| crystal | functional | remark | result |
|---|---|---|---|
| Cu(111) on IrO2(100) (rutile structure) | r²SCAN+rVV10 | - | work of separation 2.54 J/m²; work of adhesion (at most twice the metal's surface energy) 2.54 J/m²; contact angle 68 degrees; spacing 1.49 Å |
| cubic HfO$_{2}$ (111) on zircon-type NbBO$_{4}$ (100) | r²SCAN+rVV10 | - | work of separation 1.80 J/m²; shortest distance across 1.89 Å; interface dipole -0.81 eV |
| cubic Nb$_{3}$Ge (100) on hexagonal BeO (10-10) | r²SCAN+rVV10 | this method failed a lab check: work of separation | work of separation 1.07 J/m² |
| Fm-3m Pt(111) on Aea2 Si2CN4(100) | r²SCAN+rVV10 | this method failed a lab check: work of separation | work of separation 1.77 J/m² |
| cubic La (111) on cubic YB$_{6}$ (111) | r²SCAN+rVV10 | - | work of separation 2.17 J/m²; shortest distance across 2.61 Å; contact potential -0.84 eV |
| Cmc21 Gd3GaO6(110) on F-43m GaSb(110) | r²SCAN+rVV10 | - | work of separation 0.51 J/m²; shortest distance across 1.94 Å; interface dipole -1.04 eV |
| Ru(0001) on NbB(111) (CrB structure) | r²SCAN+rVV10 | - | work of separation 5.23 J/m²; work of adhesion (at most twice the metal's surface energy) 5.23 J/m²; contact angle 52 degrees; spacing 1.72 Å |
| cubic GaSb (100) on α-Mg$_{3}$Sb$_{2}$ (10-11) | r²SCAN+rVV10 | - | work of separation 0.65 J/m²; shortest distance across 2.62 Å; interface dipole 0.82 eV |
| cubic SrTiO$_{3}$ (100) on anti-PbCl2-type Cs$_{2}$S (001) | r²SCAN+rVV10 | - | work of separation 0.56 J/m²; shortest distance across 2.37 Å; interface dipole 1.61 eV |
| monoclinic TaSb$_{2}$ (001) on half-Heusler TaRuSb (110) | r²SCAN+rVV10 | this method failed a lab check: work of separation | work of separation 2.88 J/m² |
| Re (0001) coating on InTaO$_{4}$ (−111) | r²SCAN+rVV10 | this method failed a lab check: a work of adhesion's change between two substrates | work of separation 1.62 J/m²; work of adhesion (at most twice the metal's surface energy) 1.62 J/m²; contact angle 120 degrees |
| Zr(0001) on Li2O(111) (antifluorite structure) | r²SCAN+rVV10 | this method failed a lab check: a work of adhesion's change between two substrates | work of separation 0.81 J/m²; work of adhesion (at most twice the metal's surface energy) 0.81 J/m²; contact angle 126 degrees |
| Fm-3m ScSe(100) on P41212 TeO2(100) | r²SCAN+rVV10 | this method failed a lab check: work of separation | work of separation 1.83 J/m² |
| monoclinic LuNbO$_{4}$ (110) on tetragonal HgCdTe$_{2}$ (100) [zincblende (110)] | r²SCAN+rVV10 | - | work of separation 0.46 J/m²; shortest distance across 2.33 Å; interface dipole -0.87 eV |
| F-43m SiC(110) on F-43m BN(110) | r²SCAN+rVV10 | - | work of separation 1.83 J/m²; shortest distance across 1.62 Å; interface dipole -0.09 eV |
| columbite MgNb$_{2}$O$_{6}$ (100) on cubic ZnGa$_{2}$O$_{4}$ (111) | r²SCAN+rVV10 | - | work of separation 2.91 J/m²; shortest distance across 1.90 Å; interface dipole -1.34 eV |